Calculated properties

IrCo3 in Pm-3m, cubic / PW91 / density of states N(E) averaged over approximately EF ± 0.2 eV 1.531 states/eV per atom / ⟨vF⟩ 2.931 10⁵ m/s / spin polarisation of the electronic states near the Fermi level -7.90 % / highest spin moment of any atom 1.225 μB
ScH2Cl in P6/mmm, hexagonal / PBEsol / density of states N(E) averaged over approximately EF ± 0.2 eV 0.091 states/eV per atom / Voigt–Reuss–Hill shear modulus 34.07 GPa / VRH-averaged elastic modulus E 88.61 GPa / C11 144.1 GPa / C12 45.00 GPa / C13 1.84 GPa
In3NSb2 in Immm, orthorhombic, at 1.5 GPa / LDA / density of states N(E) averaged over approximately EF ± 0.2 eV 0.318 states/eV per atom
Ni2CuZn3 in P4/mmm, tetragonal, +2% biaxial strain in the (110) plane, other dimensions held / AM05 / density of states N(E) averaged over approximately EF ± 0.2 eV 0.364 states/eV per atom